Simulation summary

orthorhombic AlGa2N3 [Cmc2_1], neutral Al on the Ga site (AlGa) (site 2 of 2), 24-atom cell; PBEsol; mean radial displacement of the defect's first coordination shell (positive outward) -0.042 Å; maximum host-atom displacement Δr_max 0.048 Å
Mn2GaAlSn2 [P4mm], neutral Ga vacancy, 24-atom cell; r2SCAN; mean radial displacement of the defect's first coordination shell (positive outward) -0.050 Å; maximum host-atom displacement Δr_max 0.138 Å